Computed values

Au-Cu-Zn compound Au2CuZn4 [R-3m], (0001) facet, 6.8 Å thick film by PBEsol → calculated E_gap 0.00 eV
tungsten tin sulfide W4SnS10 [Cm], two-dimensional (2D) nanosheet, number of layers: 2 by HISS → calculated E_gap 0.20 eV
calcium copper selenide Ca4CuSe5 [Immm] by PBEsol+DMFT → calculated E_gap 0.00 eV
ordered In0.5Al0.5Se0.375S0.625 [Pm] by HSE12 → calculated E_gap 1.67 eV